Simulation summary

When Mg2Sb2O7 [Fd-3m] (no spin) is calculated with DFT-r2SCAN, the ρ_calc is 5.26 g/cm^3 and the cohesive energy of the solid is 4.58 eV/atom.
When Sc2ZrTaN5 [P63/mmc] is calculated with DFT-r2SCAN, the ρ_calc is 6.51 g/cm^3, the energy above the lowest-energy combination of other phases is 135 meV per atom, the cohesive energy of the solid is 6.76 eV/atom and the electronic density of states at the Fermi level N(E_F) is 0.10 per eV per atom.
We ran r2SCAN+rVV10 on Al2Te2S [Cc] and found that its ρ_calc is 3.84 g/cm^3, its energy above the lowest-energy combination of other phases is 15 meV per atom and its cohesive energy of the solid is 3.87 eV/atom.
In the lab, MnFeO3 (bixbyite, Ia-3) shows a density of 4.945 g/cm³. When MnFeO3 [R3] is calculated with DFT-r2SCAN, the ρ_calc is 5.33 g/cm^3, the energy above the lowest-energy combination of other phases is 19 meV per atom and the cohesive energy of the solid is 5.14 eV/atom.
When CuInGe2As4 [I-4] is calculated with DFT-r2SCAN, the ρ_calc is 5.51 g/cm^3, the energy above the lowest-energy combination of other phases is 2 meV per atom and the electronic density of states at the Fermi level N(E_F) is 0.00 per eV per atom.
We ran r2SCAN+U on Au5VO4 [P-1] and found that its ρ_calc is 11.52 g/cm^3 and its energy above the lowest-energy combination of other phases is 47 meV per atom.
In experiments on NiSe (R3m), the density is 7.23 g/cm³ (mäkinenite). In experiments on NiSe (phase not stated), the cohesive energy is 728 kJ/mol (heats of formation). We ran r2SCAN+rVV10 on mäkinenite (NiSe) and found that its ρ_calc is 7.27 g/cm^3, its cohesive energy of the solid is 4.15 eV/atom and its electronic density of states at the Fermi level N(E_F) is 0.42 per eV per atom.
We ran DFT-r2SCAN on Li2Ti2Tc2O9 [P-3c1] and found that its ρ_calc is 4.87 g/cm^3 and its cohesive energy of the solid is 5.80 eV/atom.